formula & space group & system & functional & result \\
\hline
YRu₂In₂C & P4/mmm & - & DFT (PBEsol) & single-crystal elastic constant C33 191.9 GPa; single-crystal elastic constant C44 64.44 GPa; isotropically averaged Drude plasma energy 3.538 eV; unscreened plasma energy in the basal plane 3.240 eV; ħω_p,c 4.068 eV; ρ × λ (directional average) 14.84 10⁻¹⁶ Ω m² \\
CaNiZn4 & P-6m2 & - & DFT (PBEsol) & single-crystal elastic constant C33 175.9 GPa; single-crystal elastic constant C44 46.37 GPa; isotropically averaged Drude plasma energy 5.542 eV; unscreened plasma energy in the basal plane 4.905 eV; ħω_p,c 6.636 eV; ρ × λ (directional average) 11.41 10⁻¹⁶ Ω m² \\
TaNb₂Rh₃ & P4/mmm & - & DFT (PBEsol) & single-crystal elastic constant C33 410.8 GPa; single-crystal elastic constant C44 120.6 GPa; ν_VRH 0.341; longitudinal wave velocity of the polycrystalline aggregate 5.482 km s⁻¹; polycrystalline transverse sound velocity 2.696 km s⁻¹; Debye temperature from elastic constants 362.6 K \\
TaNb₂Si₂C₅ & P3m1 & - & DFT (PBEsol) & single-crystal elastic constant C33 413.8 GPa; single-crystal elastic constant C44 46.94 GPa; ν_VRH 0.325; longitudinal wave velocity of the polycrystalline aggregate 7.071 km s⁻¹; polycrystalline transverse sound velocity 3.598 km s⁻¹; Debye temperature from elastic constants 517.5 K \\
MgTi₄SnC₂ & P-6m2 & - & DFT (PBEsol) & single-crystal elastic constant C33 219.5 GPa; single-crystal elastic constant C44 48.71 GPa; ν_VRH 0.248; longitudinal wave velocity of the polycrystalline aggregate 6.589 km s⁻¹; polycrystalline transverse sound velocity 3.812 km s⁻¹; Debye temperature from elastic constants 512.3 K \\
W₄Al₃ & I4/mmm & - & DFT (PBEsol) & single-crystal elastic constant C33 329.9 GPa; single-crystal elastic constant C44 120.8 GPa; ν_VRH 0.278; longitudinal wave velocity of the polycrystalline aggregate 5.333 km s⁻¹; polycrystalline transverse sound velocity 2.957 km s⁻¹; Debye temperature from elastic constants 395.4 K \\
Ti₄ZnInC₂ & P-6m2 & - & hybrid DFT (HSE06) & single-crystal elastic constant C33 252.8 GPa; single-crystal elastic constant C44 62.68 GPa; ν_VRH 0.231; longitudinal wave velocity of the polycrystalline aggregate 6.706 km s⁻¹; polycrystalline transverse sound velocity 3.968 km s⁻¹; Debye temperature from elastic constants 539.3 K \\
Y₃Au₂Ga & P4/mmm & - & hybrid DFT (HSE06) & single-crystal elastic constant C33 125.8 GPa; single-crystal elastic constant C44 45.85 GPa; ν_VRH 0.288; longitudinal wave velocity of the polycrystalline aggregate 3.886 km s⁻¹; polycrystalline transverse sound velocity 2.119 km s⁻¹; Debye temperature from elastic constants 246.9 K \\
Al₂GaN₃ & P-3m1 & - & DFT (PBEsol) & single-crystal elastic constant C33 617.9 GPa; single-crystal elastic constant C44 162.8 GPa; ν_VRH 0.196; longitudinal wave velocity of the polycrystalline aggregate 9.821 km s⁻¹; polycrystalline transverse sound velocity 6.041 km s⁻¹; Debye temperature from elastic constants 966.4 K \\
W2TaMo3 & P4mm & - & DFT (PBEsol) & single-crystal elastic constant C33 495.8 GPa; single-crystal elastic constant C44 112.5 GPa; isotropically averaged Drude plasma energy 7.293 eV; unscreened plasma energy in the basal plane 7.396 eV; ħω_p,c 7.083 eV; ρ × λ (directional average) 7.995 10⁻¹⁶ Ω m² \\
Ti₃VC₂Si₂ & P3m1 & - & DFT (PBEsol) & single-crystal elastic constant C33 344.1 GPa; single-crystal elastic constant C44 166.2 GPa; ν_VRH 0.237; longitudinal wave velocity of the polycrystalline aggregate 8.590 km s⁻¹; polycrystalline transverse sound velocity 5.041 km s⁻¹; Debye temperature from elastic constants 723.6 K \\
V₃Ag₄ & P6/mmm & - & DFT (PBEsol) & single-crystal elastic constant C33 252.6 GPa; single-crystal elastic constant C44 33.10 GPa; ν_VRH 0.353; longitudinal wave velocity of the polycrystalline aggregate 4.803 km s⁻¹; polycrystalline transverse sound velocity 2.286 km s⁻¹; Debye temperature from elastic constants 310.0 K \\
CaMn₃O₆ & R3 & - & DFT (PBEsol) & single-crystal elastic constant C33 174.4 GPa; single-crystal elastic constant C44 63.90 GPa; largest local spin magnetic moment μ_spin 3.583 μ_B; ν_VRH 0.299; longitudinal wave velocity of the polycrystalline aggregate 6.962 km s⁻¹; polycrystalline transverse sound velocity 3.725 km s⁻¹ \\
Zr2VC2N & P-3m1 & - & DFT (PBEsol) & single-crystal elastic constant C33 505.9 GPa; single-crystal elastic constant C44 209.3 GPa; isotropically averaged Drude plasma energy 3.376 eV; unscreened plasma energy in the basal plane 3.714 eV; ħω_p,c 2.570 eV; ρ × λ (directional average) 21.00 10⁻¹⁶ Ω m² \\
Ag₂CdPbTe₄ & I-42m & - & DFT (PBEsol) & single-crystal elastic constant C33 49.95 GPa; single-crystal elastic constant C44 16.02 GPa; ν_VRH 0.382; longitudinal wave velocity of the polycrystalline aggregate 2.981 km s⁻¹; polycrystalline transverse sound velocity 1.303 km s⁻¹; Debye temperature from elastic constants 135.7 K \\
Cs₂SI₄ & I4/mmm & - & DFT (PBEsol) & single-crystal elastic constant C33 14.74 GPa; single-crystal elastic constant C44 6.00 GPa; ν_VRH 0.257; longitudinal wave velocity of the polycrystalline aggregate 1.877 km s⁻¹; polycrystalline transverse sound velocity 1.074 km s⁻¹; Debye temperature from elastic constants 97.27 K \\
Y2Si & I4/mcm & - & DFT (PBEsol) & single-crystal elastic constant C33 91.52 GPa; single-crystal elastic constant C44 43.34 GPa; isotropically averaged Drude plasma energy 3.171 eV; unscreened plasma energy in the basal plane 3.020 eV; ħω_p,c 3.452 eV; ρ × λ (directional average) 15.20 10⁻¹⁶ Ω m² \\
Co₂PtPdSi₂ & P4mm & - & hybrid DFT (HSE06) & single-crystal elastic constant C33 386.1 GPa; single-crystal elastic constant C44 74.21 GPa; ν_VRH 0.339; longitudinal wave velocity of the polycrystalline aggregate 5.631 km s⁻¹; polycrystalline transverse sound velocity 2.777 km s⁻¹; Debye temperature from elastic constants 401.4 K \\
Ta₂NbV₂N₅ & P3m1 & - & DFT (PBEsol) & single-crystal elastic constant C33 865.8 GPa; single-crystal elastic constant C44 245.8 GPa; ν_VRH 0.212; longitudinal wave velocity of the polycrystalline aggregate 7.986 km s⁻¹; polycrystalline transverse sound velocity 4.826 km s⁻¹; Debye temperature from elastic constants 742.4 K \\
BaPt₃P & P4mm & - & DFT (PBEsol) & single-crystal elastic constant C33 215.2 GPa; single-crystal elastic constant C44 63.01 GPa; isotropically averaged Drude plasma energy 4.056 eV; unscreened plasma energy in the basal plane 3.541 eV; ħω_p,c 4.926 eV; ρ × λ (directional average) 15.08 10⁻¹⁶ Ω m² \\
Ni₆Ga₄AlSn & I4/mmm & - & DFT (PBEsol) & single-crystal elastic constant C33 212.4 GPa; single-crystal elastic constant C44 70.10 GPa; ν_VRH 0.376; longitudinal wave velocity of the polycrystalline aggregate 5.143 km s⁻¹; polycrystalline transverse sound velocity 2.292 km s⁻¹; Debye temperature from elastic constants 332.7 K \\
α-MgH₂ & P4₂/mnm & P = 1.5 GPa & DFT (PBEsol) & single-crystal elastic constant C33 141.5 GPa; single-crystal elastic constant C44 38.39 GPa; ν_VRH 0.267; longitudinal wave velocity of the polycrystalline aggregate 8.160 km s⁻¹; polycrystalline transverse sound velocity 4.601 km s⁻¹; Debye temperature from elastic constants 713.9 K \\
Cs₂KRbSe₂ & P-4m2 & - & HSE03+SOC & single-crystal elastic constant C33 24.33 GPa; single-crystal elastic constant C44 3.94 GPa; ν_VRH 0.332; longitudinal wave velocity of the polycrystalline aggregate 2.520 km s⁻¹; polycrystalline transverse sound velocity 1.263 km s⁻¹; Debye temperature from elastic constants 117.7 K \\
Sr₄PBiO & I4mm & - & DFT (PBEsol) & single-crystal elastic constant C33 78.07 GPa; single-crystal elastic constant C44 25.31 GPa; ν_VRH 0.235; longitudinal wave velocity of the polycrystalline aggregate 4.040 km s⁻¹; polycrystalline transverse sound velocity 2.377 km s⁻¹; Debye temperature from elastic constants 256.6 K \\
RbAgTe & P-6m2 & - & vdW-DF3-opt2 & single-crystal elastic constant C33 29.59 GPa; single-crystal elastic constant C44 10.90 GPa; ν_VRH 0.265; longitudinal wave velocity of the polycrystalline aggregate 2.984 km s⁻¹; polycrystalline transverse sound velocity 1.688 km s⁻¹; Debye temperature from elastic constants 172.4 K \\
Ti₃Ta₃C₂N₄ & P3m1 & - & DFT (PBEsol) & single-crystal elastic constant C33 504.1 GPa; single-crystal elastic constant C44 218.1 GPa; ν_VRH 0.256; longitudinal wave velocity of the polycrystalline aggregate 7.266 km s⁻¹; polycrystalline transverse sound velocity 4.162 km s⁻¹; Debye temperature from elastic constants 636.8 K \\
PtNi₄Al₅ & P4/mmm & - & DFT (PBEsol) & single-crystal elastic constant C33 219.9 GPa; single-crystal elastic constant C44 112.2 GPa; ν_VRH 0.352 \\
Hf₂Zr₃MoN₆ & P-62m & - & DFT (PBEsol) & single-crystal elastic constant C33 557.4 GPa; single-crystal elastic constant C44 117.2 GPa; ν_VRH 0.269; longitudinal wave velocity of the polycrystalline aggregate 6.976 km s⁻¹; polycrystalline transverse sound velocity 3.925 km s⁻¹; Debye temperature from elastic constants 579.6 K \\
HfZr₄S₃Se₇ & P3m1 & - & rVV10 & single-crystal elastic constant C33 43.48 GPa; single-crystal elastic constant C44 10.68 GPa; ν_VRH 0.240 \\
SrMg2PtZn & I4mm & - & DFT (PBEsol) & single-crystal elastic constant C33 85.95 GPa; single-crystal elastic constant C44 24.58 GPa; isotropically averaged Drude plasma energy 5.038 eV; unscreened plasma energy in the basal plane 4.955 eV; ħω_p,c 5.200 eV; ρ × λ (directional average) 14.04 10⁻¹⁶ Ω m² \\
CsRbS & R-3m & - & DFT (PBEsol) & single-crystal elastic constant C33 24.08 GPa; single-crystal elastic constant C44 8.71 GPa; ν_VRH 0.310; longitudinal wave velocity of the polycrystalline aggregate 2.752 km s⁻¹; polycrystalline transverse sound velocity 1.443 km s⁻¹; Debye temperature from elastic constants 140.0 K \\
PtNi2Cu3 & P-6m2 & - & DFT (PBEsol) & single-crystal elastic constant C33 341.3 GPa; single-crystal elastic constant C44 52.07 GPa; ν_VRH 0.330; longitudinal wave velocity of the polycrystalline aggregate 5.161 km s⁻¹; polycrystalline transverse sound velocity 2.598 km s⁻¹; Debye temperature from elastic constants 380.1 K \\